- amorphous Si62Sr32Al6 oxide: r2SCAN with HSE06's shift (remark: a learned potential made the glass) calculated E_g (Tauc) 6.11 eV, n at 633 nm 1.578
- amorphous Si73B27 oxynitride with 49% N: r2SCAN with HSE06's shift (remark: a learned potential made the glass) calculated E_g (Tauc) 5.18 eV, n at 633 nm 1.716
- melt-quenched amorphous Y-doped ZrO2 (16 cation % Y): r2SCAN with HSE06's shift (remark: a learned potential made the glass) calculated E_g (Tauc) 5.11 eV, n at 633 nm 2.157
- melt-quenched amorphous Hf22.3Si11.6Al4.6O35N26.4: r2SCAN with HSE06's shift (remark: a learned potential made the glass) calculated E_g (Tauc) 3.92 eV, n at 633 nm 2.173
- melt-quenched amorphous silver-germanium-arsenic-selenium (22 at.% Ag, 19 at.% Ge, 29 at.% As and 30 at.% Se): r2SCAN with HSE06's shift (remark: a learned potential made the glass; this method failed a lab check: Tauc gap, between like materials) calculated E_g (Tauc) 0.491 eV
- melt-quenched amorphous Si-Ge-Al-O (cation ratio Si:Ge:Al = 71:17:12): r2SCAN with HSE06's shift (remark: a learned potential made the glass) calculated E_g (Tauc) 5.98 eV, n at 633 nm 1.505
- amorphous Si60Al23Ca17 oxynitride with 59% N: r2SCAN with HSE06's shift (remark: a learned potential made the glass) calculated E_g (Tauc) 5.11 eV, n at 633 nm 1.857
- melt-quenched amorphous Si35.1Ba8.2O13N43.6: r2SCAN with HSE06's shift (remark: a learned potential made the glass) calculated E_g (Tauc) 4.31 eV, n at 633 nm 1.944
- melt-quenched amorphous Ba/Ti-doped Al2O3 (10 cation % Ba and 10 cation % Ti): r2SCAN with HSE06's shift (remark: a learned potential made the glass) calculated E_g (Tauc) 4.23 eV, n at 633 nm 1.752
- melt-quenched amorphous Sn-In-Si-Ga-O (cation ratio Sn:In:Si:Ga = 56:20:15:9): r2SCAN with HSE06's shift (remark: a learned potential made the glass) calculated E_g (Tauc) 2.61 eV, n at 633 nm 1.982
- melt-quenched amorphous Si-K-P-Mg-O (cation ratio Si:K:P:Mg = 62:22:11:5): r2SCAN with HSE06's shift (remark: a learned potential made the glass) calculated E_g (Tauc) 6.65 eV, n at 633 nm 1.468
- melt-quenched amorphous Si-Ge-B-Zn-O (cation ratio Si:Ge:B:Zn = 54:19:15:12): r2SCAN with HSE06's shift (remark: a learned potential made the glass) calculated E_g (Tauc) 5.58 eV, n at 633 nm 1.535
- melt-quenched amorphous Ti/La-doped HfO2 (11 cation % Ti and 8 cation % La): r2SCAN with HSE06's shift (remark: a learned potential made the glass) calculated E_g (Tauc) 4.42 eV, n at 633 nm 2.099
- amorphous Ge32Se35Te33: r2SCAN with HSE06's shift (remark: a learned potential made the glass; this method failed a lab check: Tauc gap, between like materials) calculated E_g (Tauc) 0.953 eV
- melt-quenched amorphous Ta-La-O (cation ratio Ta:La = 65:35): r2SCAN with HSE06's shift (remark: a learned potential made the glass) calculated E_g (Tauc) 5.00 eV, n at 633 nm 2.047
- melt-quenched amorphous Hf-Ba-Sc-O (cation ratio Hf:Ba:Sc = 60:35:5): r2SCAN with HSE06's shift (remark: a learned potential made the glass) calculated E_g (Tauc) 5.35 eV, n at 633 nm 1.964
- melt-quenched amorphous germanium-antimony-selenium (6 at.% Ge, 46 at.% Sb and 48 at.% Se): r2SCAN with HSE06's shift (remark: a learned potential made the glass; this method failed a lab check: Tauc gap, between like materials) calculated E_g (Tauc) 0.918 eV
- melt-quenched amorphous Si-B-O (cation ratio Si:B = 66:34): r2SCAN with HSE06's shift (remark: a learned potential made the glass) calculated E_g (Tauc) 8.28 eV, n at 633 nm 1.448
- melt-quenched amorphous Hf-doped Nb2O5 (9 cation % Hf): r2SCAN with HSE06's shift (remark: a learned potential made the glass) calculated E_g (Tauc) 4.14 eV
- amorphous Al52Y33Hf15 oxide: r2SCAN with HSE06's shift (remark: a learned potential made the glass) calculated E_g (Tauc) 5.79 eV, n at 633 nm 1.831
- melt-quenched amorphous Ta-Al-Ge-O (cation ratio Ta:Al:Ge = 49:36:15): r2SCAN with HSE06's shift (remark: a learned potential made the glass) calculated E_g (Tauc) 4.92 eV, n at 633 nm 1.887
- melt-quenched amorphous Si-B-P-O (cation ratio Si:B:P = 47:34:19): r2SCAN with HSE06's shift (remark: a learned potential made the glass) calculated E_g (Tauc) 7.53 eV, n at 633 nm 1.471
- melt-quenched amorphous germanium-antimony-selenium (21 at.% Ge, 11 at.% Sb and 68 at.% Se): r2SCAN with HSE06's shift (remark: a learned potential made the glass; this method failed a lab check: Tauc gap, between like materials) calculated E_g (Tauc) 1.68 eV
- melt-quenched amorphous (Zr0.93Ti0.07)O2: r2SCAN with HSE06's shift (remark: a learned potential made the glass) calculated E_g (Tauc) 4.62 eV, n at 633 nm 2.226